{"compound": "Br1 Cl2 I1 Mn2", "space_group": "#160", "method": "SCAN+rVV10", "largest atomic spin magnetic moment [μB]": 4.533}